At the r2SCAN+rVV10 level, a full inhibitor layer of p-toluidine (bound by toluidine → C7H8N* + ½ H2) on bare Ru(0001) surface (1.57 nm² slab cell, inhibitor loading 1.9 molecules/nm²) shows a mean length of the C-Ru bonds to the surface of 2.29 Å, a mean length of the N-Ru bonds to the surface of 2.14 Å, a mean Bader charge of a molecule's largest adsorbed fragment of -0.75 e and a change in the cell's dipole moment from the uninhibited surface (positive if its positive end points outward) of 1.30 e Å.